Computed values

r²SCAN gives the Hf-Zr-Ru compound HfZrRu (space group No. 107) an average interband contribution to Im(ε) in the 800–2500 nm range of 30. r²SCAN predicts that the Ba-Ga-Al compound Ba2Ga3Al (space group No. 8) has an average interband contribution to Im(ε) in the 800–2500 nm range of 25.